- CoMoB$_{2}$ (space group Pnma): PBEsol with the coupling to phonons Sommerfeld coefficient γ 9.71 mJ/(mol K²)
- PdMnTeO$_{6}$ (space group P-31c): r²SCAN+U magnetic moment 0.00 μB per atom
- Ba2LaTaO6 (space group C2/m): HSE06 electronic permittivity 4.08, lowest optical vibration at Γ 60 cm⁻¹, highest vibration at Γ, with the longitudinal shift 793 cm⁻¹
- Ir$_{4}$Si$_{5}$ (space group P2$_{1}$/m), start: PBEsol: G0W0@PBEsol lifetime of electrons at 2 eV by G0W0 from PBEsol 15.5 fs, inelastic mean free path of electrons at 2 eV by G0W0 from PBEsol 4.8 nm, lifetime of holes at 2 eV by G0W0 from PBEsol 9.4 fs, inelastic mean free path of holes at 2 eV by G0W0 from PBEsol 1.7 nm, inelastic mean free path of electrons at 5 eV by G0W0 from PBEsol 1.5 nm